First-principles data

HfSeS/WSeS van der Waals heterostructure | r2SCAN+rVV10 with HSE06 band edges | CBO (HfSeS − WSeS) -0.725 eV